Calculated properties

formula  symmetry  method  remark  result
SnTiS3Te  P3m1, #156  r2SCAN-L  doubtful: it includes the strain energy of another functional's geometry  ΔHf -0.78 eV/atom
Ba2BiSb3Se8  Cm  MACE-MPA-0+D3(BJ) (machine-learned potential)  -  cell volume per atom 30.2 Å^3/atom
Hf2RuPdP2  I-42d  PET-MAD-S 1.6 (machine-learned potential)  -  C44 60.39 GPa; ν_VRH 0.381; longitudinal sound velocity vl (polycrystalline) 4.923 km s⁻¹; polycrystalline shear wave velocity 2.158 km s⁻¹; Debye temperature from elastic wave velocities 277.7 K
PbSi3  P3m1, #156  MS-PBEl  -  D(E) averaged from about 0.4 eV below to about 0.4 eV above EF 0.161 states/eV per atom